Calculations on BaAu₂Bi₂ (P4/nmm, tetragonal) with r2SCAN+rVV10 yield a ⟨V_Bader⟩(Ba) of 28.5 Å^3, a ⟨V_Bader⟩(Au) of 27.9 Å^3 and a ⟨V_Bader⟩(Bi) of 29.2 Å^3.
With r²SCAN, we obtain for Y₈CoGa₂ (C2/m, monoclinic) a ⟨V_Bader⟩(Y) of 22.3 Å^3, a ⟨V_Bader⟩(Co) of 38.0 Å^3 and a ⟨V_Bader⟩(Ga) of 37.9 Å^3.
Calculations on CuMn₂Fe₃(PO₄)₆ (P1, triclinic) with r2SCAN+U yield a ⟨V_Bader⟩(Cu) of 8.1 Å^3, a ⟨V_Bader⟩(Mn) of 9.1 Å^3, a ⟨V_Bader⟩(Fe) of 7.6 Å^3, a ⟨V_Bader⟩(P) of 2.8 Å^3 and a ⟨V_Bader⟩(O) of 14.8 Å^3.
With r2SCAN+rVV10, we obtain for RbGeSbSe₃ (P2₁/m, monoclinic) a ⟨V_Bader⟩(Rb) of 28.2 Å^3, a ⟨V_Bader⟩(Ge) of 19.3 Å^3, a ⟨V_Bader⟩(Sb) of 21.3 Å^3 and a ⟨V_Bader⟩(Se) of 35.5 Å^3.